{"compound": "Hf3Se5Te", "space_group": "P3m1", "method": "r2SCAN+D3(BJ)", "lowest Γ-point phonon frequency excluding acoustic modes (imaginary reported as negative) [cm⁻¹]": 17.19}
{"compound": "FrRb2I2Br", "space_group": "Cm", "method": "HLE16", "one-third of the trace of the high-frequency dielectric tensor": 2.194, "static refractive index n(0) averaged over directions": 1.481}
{"compound": "Mg3ZnSe4", "space_group": "P-43m", "method": "GLLB-SC", "CBM effective mass [m₀]": 0.22}
{"compound": "Ti2Sn3S10", "space_group": "P-3m1", "system": "with the lattice vectors of Hf2Sn3S10", "method": "rVV10", "remark": "without LO-TO splitting", "highest Γ-point phonon frequency [cm⁻¹]": 335}
{"compound": "YSbO4", "space_group": "Cmmm", "method": "r2SCAN", "crystal density [g/cm3]": 5.715, "average nearest-neighbour interatomic distance [Å]": 2.024, "unit-cell parameter a [Å]": 6.866, "unit-cell edge length b [Å]": 7.174, "c [Å]": 3.240, "avg. NN distance at the Y site (6 neighbors) [Å]": 2.239}
{"compound": "LuIrSi3", "space_group": "I4mm", "method": "SevenNet-0 (machine-learned potential)", "formation enthalpy [eV atom⁻¹]": -0.72}
{"compound": "TiNbRu3Al", "space_group": "Amm2", "method": "r2SCAN", "formation enthalpy [eV atom⁻¹]": -0.73}
{"compound": "CaNb2Pt2", "space_group": "I4/mmm", "method": "r2SCAN", "density of states within about 0.2 eV of the Fermi energy [states/eV per atom]": 0.860}
{"compound": "Cs2RbTlF4", "space_group": "P2/m", "method": "vdW-DF2", "elastic-constant Debye temperature TD [K]": 173.1}
{"compound": "HfSn3S3Se5", "space_group": "P3m1", "method": "HSE06+D3(BJ)", "computed energy band gap [eV]": 1.09}
{"compound": "HfPd", "space_group": "Cmcm", "method": "PBEsol", "λe-ph": 0.528, "conduction-electron mean free path at 300 K [nm]": 4.465}
{"compound": "In3Al2As5", "space_group": "R3m", "system": "+3% uniaxial strain along [0001]", "method": "r2SCAN", "remark": "without LO-TO splitting", "highest Γ-point phonon frequency [cm⁻¹]": 353}